When the aqueous half-reaction [CeO(H2O)6]²⁺ + e⁻ ⇌ [Ce(OH)2(H2O)5]⁺ is calculated with PBE0-D3(BJ)/SMD//B3LYP-D4 with 12 explicit outer waters (remark: the method's mean absolute error on like measurements is 0.19 V), the standard reduction potential vs. SHE is 1.20 V.
We ran ωB97M-V/SMD//B3LYP-D4 with no outer waters and a literature proton hydration energy on the aqueous half-reaction [Cu(H3SiO4)(H2O)5]⁺ + e⁻ ⇌ [Cu(H3SiO4)(H2O)] + 4 H2O (ligand, in any protonation state: silicate) (remark: this method missed its lab check; the method's mean absolute error on like measurements is 0.49 V) and found that its standard reduction potential vs. SHE is 0.70 V.
We ran ωB97M-V/SMD//B3LYP-D4 with no outer waters and a literature proton hydration energy on the [MnF₂(H₂O)₄]⁺(aq)/[MnF₂(H₂O)₄](aq) half-cell (remark: this method missed its lab check; the method's mean absolute error on like measurements is 0.49 V) and found that its standard reduction potential vs. SHE is 0.87 V.
When the aqueous half-reaction [Cu(OH)2(H2O)3] + e⁻ ⇌ [Cu(OH)2]⁻ + 3 H2O is calculated with PBE0-D3(BJ)/SMD//B3LYP-D4 with no outer waters and a literature proton hydration energy (remark: the same calculation in ωB97M-V/SMD missed its lab check; the method's mean absolute error on like measurements is 0.38 V), the standard reduction potential vs. SHE is 0.36 V.
When the aqueous half-reaction [Cu(CN)(H2O)4]⁺ + e⁻ ⇌ [Cu(CN)(H2O)3] + H2O (ligand, in any protonation state: cyanide) is calculated with r2SCAN-D4/SMD//B3LYP-D4 with 12 explicit outer waters (remark: the method's mean absolute error on like measurements is 0.30 V), the standard reduction potential vs. SHE is 0.36 V.
We ran PBE0-D3(BJ)/SMD//B3LYP-D4 with 12 explicit outer waters on the 2-electron reduction of aqueous [SnCl₃(OH)₂(H₂O)]⁻ to [SnCl₃]⁻ with uptake of 2 H⁺ and loss of 3 H₂O (remark: the method's mean absolute error on like measurements is 0.19 V) and found that its standard reduction potential vs. SHE is 0.36 V.
When the aqueous half-reaction [MoF(OH)3(H2O)2] + H⁺ + e⁻ ⇌ [MoF(OH)2(H2O)3] is calculated with ωB97M-V/SMD//B3LYP-D4 with 12 explicit outer waters (remark: the method's mean absolute error on like measurements is 0.19 V), the standard reduction potential vs. SHE is 0.07 V.
When the aqueous half-reaction [Co(NO3)(H2O)5]²⁺ + e⁻ ⇌ [Co(NO3)(H2O)5]⁺ (ligand, in any protonation state: nitrate) is calculated with PBE0-D3(BJ)/SMD//B3LYP-D4 with no outer waters and a literature proton hydration energy (remark: the same calculation in ωB97M-V/SMD missed its lab check; the method's mean absolute error on like measurements is 0.38 V), the standard reduction potential vs. SHE is 2.68 V.
When the aqueous half-reaction [VOF2(H2O)3]⁺ + H⁺ + e⁻ ⇌ [VF2(OH)(H2O)3]⁺ is calculated with LC-ωPBE-D3(BJ)/SMD//B3LYP-D4 with no outer waters (remark: the same calculation in ωB97M-V/SMD missed its lab check; the method's mean absolute error on like measurements is 0.44 V), the standard reduction potential vs. SHE is 1.11 V.
When the [NiCl₂(H₂O)₄]⁺(aq)/[NiCl₂(H₂O)₄](aq) half-cell is calculated with r2SCAN-D4/SMD//B3LYP-D4 with no outer waters and a literature proton hydration energy (remark: the same calculation in ωB97M-V/SMD missed its lab check; the method's mean absolute error on like measurements is 0.26 V; spin-contaminated), the standard reduction potential vs. SHE is 1.95 V.
We ran ωB97M-V/SMD//B3LYP-D4 with no outer waters and a literature proton hydration energy on the [RuF(OH)₂(H₂O)₃]⁺(aq)/[RuF(OH)₂(H₂O)₃](aq) half-cell (remark: this method missed its lab check; the method's mean absolute error on like measurements is 0.49 V) and found that its standard reduction potential vs. SHE is 1.00 V.
We ran ωB97M-V/C-PCM//B3LYP-D4 with no outer waters and a literature proton hydration energy on the aqueous half-reaction [Ce(H2PO4)(H2O)8]³⁺ + e⁻ ⇌ [Ce(H2PO4)(H2O)7]²⁺ + H2O (ligand, in any protonation state: phosphate) (remark: the same calculation in ωB97M-V/SMD missed its lab check) and found that its standard reduction potential vs. SHE is 2.66 V.